amorphous InGaZnO4 (cooled at 270 K/ps), random O atom, defect-free by r²SCAN with half a core hole (remark: such values missed their lab check; a learned potential made the glass) → centroid of the O K-edge absorption (over 528 to 548 eV, with 1 eV broadening, calibrated to ZnO's measured peak, highest of 32 sites) 539.18 eV, scatter (1σ) of the centroid of the O K-edge absorption (over 32 sites) 0.28 eV, centroid of the O K-edge absorption (over 528 to 548 eV, with 1 eV broadening, calibrated to ZnO's measured peak, mean over the 5 sites where it's bonded to 2 In and 1 Ga) 538.64 eV, centroid of the O K-edge absorption (over 528 to 548 eV, with 1 eV broadening, calibrated to ZnO's measured peak, mean over the 3 sites where it's bonded to 1 In and 2 Ga) 538.85 eV, centroid of the O K-edge absorption (over 528 to 548 eV, with 1 eV broadening, calibrated to ZnO's measured peak, mean over the 5 sites where it's bonded to 1 In, 1 Ga and 1 Zn) 538.84 eV, centroid of the O K-edge absorption (over 528 to 548 eV, with 1 eV broadening, calibrated to ZnO's measured peak, mean over the 3 sites where it's bonded to 1 In, 1 Ga and 2 Zn) 538.95 eV
α-cristobalite SiO₂(101) with 4.9 Q³ silanols/nm², C atom (in C2H6InO3; bonded to 3 H and In) of the adsorbed product of the step O-InMe2* + O3 → O-InMe(CH2-OOOH)* (earlier: InMe3 binds at O-H and loses Me as CH4), adsorbate coverage of 0.61 per nm² by r²SCAN ΔSCF on r²SCAN+rVV10 geometries (remark: not checked against measurements; the product may have lower forms) → core-level C 1s binding-energy shift (relative to C bonded to 3 H and In in gaseous InMe3) 0.06 eV, initial-state part of the C 1s shift (relative to C bonded to 3 H and In in gaseous InMe3) 0.77 eV, final-state (screening) part of the C 1s shift (relative to C bonded to 3 H and In in gaseous InMe3) -0.71 eV